At the r2SCAN+rVV10 level, BiOF(001) (P4/nmm) grown on BiVO4(010) (C2/c) shows a work of separation of 0.624 J/m², a minimum interfacial distance of 2.75 Å and a dipole-induced potential shift at the interface of -0.496 eV.
According to r2SCAN+rVV10, P63/mmc Lu(10-11) on Fm-3m Rb2O(100), fit 4 has a minimum interfacial distance of 3.95 Å and a dipole-induced potential shift at the interface of 1.84 eV.
According to r2SCAN+rVV10 with HSE06 band edges, Bi2MgO6(100) (P42/mnm) contacted by WSi2(001) (I4/mmm) (remark: this method failed a lab check: a barrier's change between two metals on one substrate) has an n-SBH of -0.592 eV and a p-SBH of 1.66 eV.
At the r2SCAN+rVV10 level, R-3m B6As(10-11) on F-43m CdS(110) shows a work of separation of 1.51 J/m², a minimum interfacial distance of 1.95 Å and a dipole-induced potential shift at the interface of 1.02 eV.